DFT results

We ran PBEsol on Ta replacing Hf in hexagonal La$_3$HfBi$_5$ [P6$_3$/mcm] (1 in 4) and found that its ΔE$_{sub}$ is 1.39 eV.
We ran r2SCAN+SOC on Ag replacing In (site 1 of 2) in tetragonal Ti$_2$In$_5$ [P4/mbm] (1 in 20) (remark: doubtful: it includes the strain energy of another functional's geometry) and found that its ΔE$_{sub}$ is 0.61 eV.
When Sn replacing Sb (6-fold site) in a sheet of Bi$_2$Sb$_2$S$_3$Se$_3$ (1 in 12) is calculated with LDA (remark: doubtful: it includes the strain energy of another functional's geometry), the ΔE$_{sub}$ is -0.07 eV.
We ran r²SCAN on Bi replacing Zr in orthorhombic SrZrO$_3$ [Pnma] (1 in 8) and found that its ΔE$_{sub}$ is 8.76 eV.
When Sn replacing Ge in tetragonal Zn$_2$GeO$_4$ [I4$_1$/amd] (1 in 4) is calculated with LDA (remark: doubtful: it includes the strain energy of another functional's geometry), the ΔE$_{sub}$ is 0.61 eV.
We ran r2SCAN+SOC on W substituting for Mo (site 1 of 4) in TaMo3 [P4/mmm] (1 in 24) (remark: doubtful: it includes the strain energy of another functional's geometry) and found that its ΔE$_{sub}$ is 0.22 eV.
When Co substituting for Mg in MgAl2O4 spinel [Fd-3m] (1 in 8) is calculated with r2SCAN+rVV10 (remark: doubtful: it includes the strain energy of another functional's geometry), the ΔE$_{sub}$ is 3.73 eV.
When Bi substituting for Al in purple plague (AuAl2) [Fm-3m] (1 in 32) is calculated with SG4 (remark: doubtful), the ΔE$_{sub}$ is 1.41 eV.
When F replacing O (site 1 of 3) in monoclinic MnZn$_2$O$_3$ [Cc] (1 in 18) is calculated with PBEsol (remark: doubtful: it relaxed to a cell whose proportions differ from the given one's by over 8%), the ΔE$_{sub}$ is 0.15 eV.
We ran r²SCAN on Br replacing Se (site 2 of 3) in triclinic Rb$_2$Sb$_2$SSe$_3$ [P1] (1 in 12) and found that its ΔE$_{sub}$ is -0.38 eV.
We ran HSE06+D3(BJ) on Cl replacing O in tetragonal Sr$_2$CoO$_2$Br$_2$ [I4/mmm] (1 in 10) and found that its ΔE$_{sub}$ is 3.12 eV.
We ran SevenNet-l3i5 (machine-learned potential) on Cl replacing Se (6-fold site) in monoclinic K$_2$PbZrSe$_4$ [P2/m] (1 in 16) and found that its ΔE$_{sub}$ is -0.74 eV.
When Co replacing Cu in orthorhombic Mg$_4$La$_2$PtCu [Amm2] (1 in 4) is calculated with r²SCAN, the ΔE$_{sub}$ is 0.51 eV.
We ran PBEsol on Fe substituting for Ru in Sc3Ru2Co [C2/m] (1 in 8) and found that its ΔE$_{sub}$ is 0.98 eV.
When Ru replacing Nb in L12 NbIr$_3$ (1 in 8) is calculated with r2SCAN+rVV10, the ΔE$_{sub}$ is 3.52 eV.
We ran LDA on Ni replacing Hg in cinnabar-type HgSe (1 in 12) (remark: doubtful: it includes the strain energy of another functional's geometry) and found that its ΔE$_{sub}$ is 0.91 eV.
We ran r2SCAN+SOC on Hg replacing Al in Heusler VNi$_2$Al (1 in 8) and found that its ΔE$_{sub}$ is 1.72 eV.
When As replacing Sb in tetragonal YGa$_2$Sb [P4/mmm] (1 in 8) is calculated with LDA (remark: doubtful: it includes the strain energy of another functional's geometry), the ΔE$_{sub}$ is -0.20 eV.
When Se replacing P in monoclinic InAl$_4$PAs$_4$ [Cm] (1 in 5) is calculated with r²SCAN, the ΔE$_{sub}$ is 0.78 eV.
When Ag substituting for Rh in Mg3Rh2PdIn3 [P-62m] (1 in 6) is calculated with SG4, the ΔE$_{sub}$ is 0.67 eV.
When Cd replacing La in orthorhombic La$_2$CuO$_4$ [Cmce] (1 in 8) is calculated with r2SCAN+SOC (remark: doubtful: it includes the strain energy of another functional's geometry), the ΔE$_{sub}$ is 6.57 eV.
We ran PBEsol on Zn replacing Al in cubic MoAl [Fd$\bar{3}$m] (1 in 16) and found that its ΔE$_{sub}$ is 0.79 eV.
When Cu_{Pt} in Cs2PtCl4 [P4/mmm] (1/4 substitution) is calculated with r2SCAN+D3(BJ)-ATM, the ΔE$_{sub}$ is -0.21 eV.
We ran r2SCAN+rVV10 on Li replacing Ni in trigonal CoNi$_2$Ga$_6$ [P$\bar{3}$m1] (1 in 8) (remark: doubtful) and found that its ΔE$_{sub}$ is 1.09 eV.
We ran r²SCAN on Zn substituting for Al (site 4 of 4) in WMoPtAl9 [P312] (1 in 27) and found that its ΔE$_{sub}$ is 0.19 eV.
When Sc substituting for Ti in TiMnFe4 [F-43m] (1 in 4) is calculated with MS-PBEl (remark: doubtful: it includes the strain energy of another functional's geometry), the ΔE$_{sub}$ is 0.58 eV.
We ran r2SCAN+SOC on Bi substituting for Sn (site 2 of 4) in Sn4GeSi7 [P1] (1 in 12) (remark: doubtful: it includes the strain energy of another functional's geometry) and found that its ΔE$_{sub}$ is 0.96 eV.
When Bi replacing Sb in orthorhombic In$_3$GaAs$_2$Sb$_2$ [Pmm2] (1 in 8) is calculated with vdW-DF2 (remark: doubtful: it includes the strain energy of another functional's geometry), the ΔE$_{sub}$ is 0.34 eV.
We ran HSE06 on In replacing Sc in tetragonal Sc$_2$TiSnN [P4/mmm] (1 in 12) and found that its ΔE$_{sub}$ is 3.49 eV.
We ran BEEF-vdW on Cd replacing Ag in tetragonal Pt$_3$Ag [I4/mmm] (1 in 8) and found that its ΔE$_{sub}$ is -0.81 eV.
We ran PBEsol on Te replacing Se in orthorhombic Ga$_2$SSe$_2$ [Imm2] (1 in 18) and found that its ΔE$_{sub}$ is 0.62 eV.
We ran r2SCAN+SOC on vanadium replacing Ta in hexagonal Ta$_2$N [P$\bar{3}$1m] (1 in 18) and found that its ΔE$_{sub}$ is 0.19 eV.